PET-OMat-S+D3(BJ) (machine-learned potential) run on Hf2ZrTiS4Se4 (C2/m) finished: bulk modulus = 40 GPa
PBEsol run on Sr2MgBi2 (Cmc21) finished: bulk modulus = 29 GPa
PBEsol run on NiCo2In3 (P4/mmm, #123) finished: bulk modulus = 145 GPa
PBEsol run on CsInC2S6 (R-3, #148) finished: bulk modulus = 24 GPa
HSEsol run on Zn2GeTe4 (I-4, #82) finished: bulk modulus = 38 GPa
MACE-MPA-0 (machine-learned potential) run on TiZrMoSi6 (P2, #3) finished: bulk modulus = 188 GPa
MACE-MPA-0 (machine-learned potential) run on HfAuAl (P-6m2) finished: bulk modulus = 144 GPa
r2SCAN run on Ru3TiAl2 (P-3m1, #164) finished: bulk modulus = 227 GPa
PBEsol run on Nb2MoAlC2 (P63mc, #186) finished: bulk modulus = 225 GPa
MACE-MPA-0+D3(BJ) (machine-learned potential) run on AgAuGa2Se4 (P2/m, #10) finished: bulk modulus = 15 GPa
Stillinger-Weber (force field) run on CdZn4S4Te (R3m, #160) finished: bulk modulus = 97 GPa
MACE-MPA-0 (machine-learned potential) run on HfTa3Ti6Ir2 (R3m, #160) finished: bulk modulus = 146 GPa